First-principles data

At the PBEsol level, tetragonal Ga3 N1 P2 (space group I-4m2) shows a mass per unit volume of 4.687 g/cm3, a mean nearest-neighbor separation of 2.186 Å, a cell parameter a of 3.644 Å, a lattice constant c of 15.21 Å and a mean N-site bond distance (CN = 4) of 2.068 Å.